First-principles data

gaseous CrO2(OEt)2, name: diethoxodioxochromium / ωB97M-V//ωB97X-D3(BJ) / change in anion energy upon geometry optimization from the neutral structure -0.73 eV
gaseous MoF5(NiPr2), name: (diisopropylamido)pentafluoromolybdenum / ωB97M-V//ωB97X-D3(BJ) / change in anion energy upon geometry optimization from the neutral structure -0.39 eV